Crystal & Space group & Case & Theory & Remark & Result \\
\hline
CdSiO3 & C2/m & (100) surface, 20.2 Å film & SevenNet-l3i5+D3(BJ) (machine-learned potential) & - & E_surf 0.3 J m⁻² \\
FeCo2 & P-6m2 & - & DFT-r2SCAN & - & electronic density of states near the Fermi level (within about 0.2 eV) 0.989 states/eV per atom; spin polarization near the Fermi level -74.47 %; largest local spin magnetic moment μ_spin 2.679 μ_B \\
SnSiGe2 & Pm & - & PW91 & - & electronic density of states near the Fermi level (within about 0.4 eV) 0.069 states/eV per atom \\
PbSnSSe & R3m & (11-20) surface, 6.3 Å film & DFT-PBEsol & - & E_vac − E_CBM 4.0 eV \\
trigonal Ge7C & P3m1 & indium substituting for germanium (site 5 of 7), 1 in 28 & DFT (LDA) & doubtful: it includes the strain energy of another functional's geometry & energy of substitution 0.9 eV \\
orthorhombic NiGe & - & (001) facet, 11.5 Å film & DFT-PBE & - & WF 4.4 eV \\
tetragonal ordered Cd0.5Zn0.5O & P-4m2 & neutral zinc self-interstitial, 32-atom cell, from the pure elements & DFT (LDA) & - & formation energy 1.3 eV \\
rhombohedral ordered In0.4Ga0.2Al0.4As & R3m & (11-20) facet, 4.1 Å film & PET-OMAD-S+D3(BJ) (machine-learned potential) & - & E_surf 0.8 J m⁻² \\
trigonal In2GaP3 & P3m1 & - & LAK & - & computed widest gap in the density of states around EF 1.407 eV; computed occupied-unoccupied gap 1.407 eV \\
rhombohedral In2CO & R3m & - & DFT-PBE & - & volume 17 Å³/atom \\
trigonal ordered In0.5Ga0.25Al0.25P & P3m1 & - & PET-MAD-S 1.6+D3(BJ) (machine-learned potential) & - & volume 23 Å³/atom \\
SnSi4Ge5 & Cm & - & DFT-PBE & - & lattice parameter a 13.41 Å; lattice parameter b 4.048 Å; c 9.911 Å \\